First-principles data

According to HSE06 hybrid DFT, S replacing Se in a sheet of HfZr$_2$Se$_6$ (1/24 substitution) has an electron affinity of 4.93 eV.